DFT (r2SCAN) run on InAuLi2 (F-43m), 197Au Mössbauer spectrum finished: electric quadrupole splitting at the gold nucleus = 0.00 mm/s
DFT (r2SCAN) run on AlZn3Cu2 (Fddd) finished: elastic modulus c11 = 159 GPa, elastic modulus c12 = 99.3 GPa, elastic modulus c13 = 80.0 GPa, elastic modulus c22 = 160 GPa, elastic modulus c23 = 93.8 GPa, elastic modulus c33 = 201 GPa
r2SCAN + spin-orbit coupling run on Na3Ca2TaO6 (Fddd) finished: valence-band spin splitting = 0.00 meV, valence-band spin-splitting strength αv = 0.00 eV Å, spin splitting of the conduction band = 0.00 meV, spin-splitting coefficient α for conduction electrons = 0.00 eV Å
DFT (r2SCAN) run on Sn2PdBa (R-3m) finished: lightness in the CIE L*a*b* color space = 70, CIELAB red-green coordinate a* = 2, CIELAB yellow-blue coordinate b* = 1, chroma (C*ab) = 2